Simulation summary

ordered PtGe₀.₅Si₀.₅ (P2₁/m, #11) by PET-OMat-S (machine-learned potential) => volume 16.1 Å³/atom
Li (Im3̄m, #229), neutral Li interstitial (Liᵢ), 54 atoms per supercell by r2SCAN meta-GGA => largest shift of a host atom 1.002 Å
MnCoFe₅Ni (P4/mmm, #123) by revPBE => theoretical band gap 0.00 eV
LiMg2 (P-3m1) by DFT (PBEsol) => density of states within about 0.2 eV of the Fermi level 0.439 states/eV per atom